DFT results

Q: What does rev-vdW-DF2 give for a bilayer of α-In2Se3-type Ga2S3 (fourfold side down) on α-In2Se3-type Ga2S3 (fourfold side up) midway between AcBbA BcCaB and AcBbA CaAbC stacking (anion positions in capital letters, lowest atomic plane first) (remark: not checked against measurements; sensitive to the choice of valence shells)?
A: The stacking energy relative to AcBbA BcCaB is 14.10 meV per unit cell and the d_int (distance between the layers' facing atomic planes) is 3.246 angstrom.